Computed values

* beta1-AlCu3, substitutional titanium on the aluminum site (TiAl), on 1 of 8 sublattice sites: r2SCAN average DOS within approximately ±0.4 eV of the Fermi level 0.368 states/eV per atom
* Al2Rh4FeMn (P4/mmm), substitutional magnesium on the manganese site (MgMn), on 1 of 4 sublattice sites: r²SCAN+rVV10 average DOS within approximately ±0.4 eV of the Fermi level 0.200 states/eV per atom, spin polarisation of the electronic states near the Fermi level 39.28 %, total spin magnetic moment of the cell 31.36 Bohr magnetons, maximum site-projected spin moment 3.908 Bohr magnetons
* AgPt3 (P-6m2), substitutional copper on the silver site (CuAg), on 1 of 9 sublattice sites: r2SCAN average DOS within approximately ±0.4 eV of the Fermi level 1.029 states/eV per atom
* NbHfTe4 (P-3m1), neutral niobium vacancy (VNb), 24-site supercell: HSE06+D3(BJ) average DOS within approximately ±0.4 eV of the Fermi level 0.360 states/eV per atom
* Cu6Pt5 (P1), neutral boron interstitial defect (B_i), 33-site supercell: BEEF-vdW average DOS within approximately ±0.4 eV of the Fermi level 0.561 states/eV per atom
* cobalt distannide (I4/mcm), substitutional tantalum on the tin site (TaSn), on 1 of 16 sublattice sites: HSE06 average DOS within approximately ±0.4 eV of the Fermi level 0.341 states/eV per atom
* Pd3Zr3Mg2 (P63/mcm), neutral zirconium antisite on the magnesium site (ZrMg), 32-site supercell: LDA average DOS within approximately ±0.4 eV of the Fermi level 0.902 states/eV per atom
* AlTa4C3 (P63/mmc), substitutional lead on the aluminum site (PbAl), Pb doping level: 12.5%: r2SCAN average DOS within approximately ±0.4 eV of the Fermi level 0.317 states/eV per atom